crystal & case & theory & remark & Arrhenius activation energy for reaction from the adsorbed state (250 °C) [eV] & base-10 logarithm of the unimolecular rate constant from the adsorbed state in s⁻¹ at 250 °C & log10 of the backward rate constant (s⁻¹) at 250 °C & log10 of the reaction probability at 250 °C \\
\hline
non-crystalline HfO2 with 6.7 surface OH groups per square nanometer & reaction O-H* + Ge2H6 → O-GeH3* + GeH4, 1.19 nm² surface unit cell, gas-phase pressure of 10 Pa & transition-state theory on rev-vdW-DF2//r2SCAN+rVV10 & this method missed its lab check on sticking probabilities; a higher saddle may lie on the way; an approximate top, which may be no true saddle; one patch of a glass that a learned potential made & 0.95 & 1.8 & 3.3 & -9.9 \\